Computed values

formula	symmetry	theory	magnetic moment [μB per atom]
monoclinic CrO$_{2}$Cl$_{2}$	P2$_{1}$	PBE	0.0